When tetragonal MgZnSi2As4 [I-4, No. 82] is calculated with DFT-r2SCAN, the theoretical smallest valence-to-conduction band separation at the same k-point is 1.49 eV.